Computed values

We ran PBE+U on Mn3Sn3GeO8 (space group P1) and found that its formation energy is -1.66 eV/atom. We ran PET-OMat-S (machine-learned potential) on ZrTi2PtSi4 (space group Pm) and found that its formation energy is -0.63 eV/atom. When Mo2Nb2S7Se (space group P3m1) is calculated with MACE-MPA-0 (machine-learned potential) (remark: doubtful: it includes the strain energy of another functional's geometry), the formation energy is -0.88 eV/atom. When Sr2TiSnO6 (space group P4/mmm) is calculated with PBEsol, the formation energy is -2.79 eV/atom. We ran RPBE on Ta5VN3 (space group Cm) (remark: doubtful: it includes the strain energy of another functional's geometry) and found that its formation energy is -0.80 eV/atom. We ran SevenNet-l3i5 (machine-learned potential) on Pb2NbHfO6 (space group P4/mmm) and found that its formation energy is -2.23 eV/atom. When 1T-niobium(IV) telluride (space group P-3m1) is calculated with PET-OMat-S (machine-learned potential) (remark: doubtful: it includes the strain energy of another functional's geometry), the formation energy is -0.41 eV/atom. When Ba3ZrSn2O9 (space group P4/mmm) is calculated with r²SCAN, the formation energy is -2.85 eV/atom. When Pd3NiGeSi3 (space group Pm) is calculated with SevenNet-l3i5 (machine-learned potential), the formation energy is -0.49 eV/atom. We ran vdW-DF-cx on ordered RuGe0.25Si0.75 (space group R3) (remark: doubtful: it includes the strain energy of another functional's geometry) and found that its formation energy is -0.53 eV/atom. We ran PBEsol on Sc2B2SbP3 (space group Fmm2) and found that its formation energy is -0.19 eV/atom. When InAlPAs (space group R3m) is calculated with revPBE+D3, the formation energy is -0.38 eV/atom. When InAlO3 (space group R3m) is calculated with WC (remark: doubtful: it includes the strain energy of another functional's geometry), the formation energy is -2.23 eV/atom. When PbAl2ZrO6 (space group P4/mmm) is calculated with PBE (remark: doubtful: it includes the strain energy of another functional's geometry), the formation energy is -2.51 eV/atom. We ran LDA on SrTaO2Se (space group P4/mmm) and found that its formation energy is -2.38 eV/atom. When MoSiC2 (space group P-4m2) is calculated with LAK, the formation energy is 0.42 eV/atom.